Simulation summary

Al5As3Sb2 (R3m) by PET-MAD-S 1.6 (machine-learned potential) → G$_{Hill}$ 33.59 GPa, Hill-averaged Young's modulus 84.80 GPa, elastic stiffness coefficient c$_{11}$ 107.6 GPa, elastic stiffness coefficient c$_{12}$ 36.65 GPa, elastic stiffness coefficient c$_{13}$ 30.80 GPa, elastic stiffness coefficient c$_{33}$ 123.4 GPa
InSnBi (I4mm, #107), (100) face, film 7.2 angstroms in thickness by r²SCAN → mean nearest-neighbour distance 3.095 Å, height difference between the highest and lowest nuclei in the film 6.260 Å, min. internuclear distance 2.922 Å
Ge$_{2}$Si$_{3}$ (C2/c, #15), (001) face, 15.5 Å film with H-terminated surfaces by HSE → VBM depth below vacuum 4.98 eV
ZrIrNiAl (F$\bar{4}$3m, #216), (110) face, film 8.8 angstroms in thickness by GGA-PBEsol → theoretical energy gap 0.00 eV
In3NP2 (Cmc21) by GGA-PBEsol → theoretical energy gap 0.00 eV
mitrofanovite Pt3Te4 (R-3m), Al substituting for Pt (next to 3 Pt and 3 Te), 1 in 12 by LDA → D(E) averaged from about 0.4 eV below to about 0.4 eV above E$_{F}$ 0.387 states/eV per atom
SnCoGe (F$\bar{4}$3m, #216), (110) face, film 6.2 angstroms in thickness by LDA → vacuum work function 4.80 eV
Zr$_{2}$TiSnO$_{8}$ (C222, #21) by LDA (remark: doubtful: it includes the strain energy of another functional's geometry) → ΔH$_{f}$ -3.21 eV/atom
Ti$_{2}$TaSi$_{4}$Ge$_{2}$ (C2, #5) by HSE → ΔH$_{f}$ -0.50 eV/atom
Ba2AuO2I (R-3m), (11-20) surface, 4.3 Å film by HSE → mean nearest-neighbour distance 2.378 Å, height difference between the highest and lowest nuclei in the film 2.871 Å, min. internuclear distance 1.986 Å
YMn2B2 (I4/mmm), substitutional Al impurity at the B site, 1/10 substitution by LDA → D(E) averaged from about 0.4 eV below to about 0.4 eV above E$_{F}$ 0.701 states/eV per atom, spin polarisation in the vicinity of the Fermi level -1.89 %, total magnetic moment per cell 17.49 μ_B, largest local spin magnetic moment μ$_{spin}$ 2.043 μ_B
RhPoBr, sheet by r²SCAN → electron affinity (EA) 4.00 eV
In$_{3}$GaAl$_{4}$As$_{8}$ (Cm, #8), neutral missing In atom (site 3 of 3), 32-atom host supercell, chemical potentials taken from the elemental phases by GGA-PBEsol (remark: doubtful) → E$_{f}$ 3.15 eV
La$_{2}$Ag$_{3}$GaAl$_{4}$ (P$\bar{4}$m2, #115), Cd incorporated on the Ga sublattice, 1-in-4 replacement by r²SCAN → cell length a 4.433 Å, lattice constant c 10.82 Å, doped-site bond distance d$_{avg}$, averaged over the 4 nearest neighbours 2.711 Å, atomic volume change ΔΩ/Ω$_{0}$ 0.737 %
Lu$_{2}$V$_{2}$SeO$_{7}$ (P1, #1), dopants far apart by GGA-PBEsol (remark: doubtful: this method may have relaxed the cell to another structure than the given one) → E$_{int}$ of the pair (< 0 for attraction) -0.399 eV
Fr$_{2}$PdH$_{6}$ (Fm$\bar{3}$m, #225) by r2SCAN+rVV10+SOC → effective mass of electrons 1.02 m_0
LiYbPb (P-6m2), (11-20) surface, 7.3 Å film by MACE-MPA-0 (machine-learned potential) → surface energy σ 0.69 J/m²
wolframite InTaO$_{4}$ (P2/c, #13), Zn incorporated on the In sublattice, dopant: Zn, 25% by DD-RSH-CAM → total magnetic moment per cell 1 μ_B, largest local spin magnetic moment μ$_{spin}$ 0.191 μ_B
MgRh2Ni (I-4m2), (100) surface, 3.7 Å film by HSE → vacuum work function 4.20 eV
OsO$_{2}$Cl$_{2}$ (I4/mmm, #139) by r2SCAN+D3(BJ)-ATM → mean atomic volume 19.3 Å^3/atom
GaBNP (P3m1, #156), (11$\bar{2}$0) face, film 6.4 angstroms in thickness by LDA (remark: doubtful: it includes the strain energy of another functional's geometry) → surface energy σ 1.28 J/m²
MgSnSi$_{2}$O$_{6}$ (C2/c, #15), neutral Mg antisite on the Sn site, 60-atom host supercell, chemical potentials taken from the elemental phases by LDA (remark: doubtful: it includes the strain energy of another functional's geometry) → E$_{f}$ -2.65 eV
La4CoNi3O10 (P-1) by HSE → ΔH$_{f}$ -2.53 eV/atom
Ag$_{2}$GeS$_{2}$Se (Cmc2$_{1}$, #36), (110) face, film 6.0 angstroms in thickness by r2SCAN+SOC (remark: doubtful: it includes the strain energy of another functional's geometry) → surface energy σ 0.31 J/m²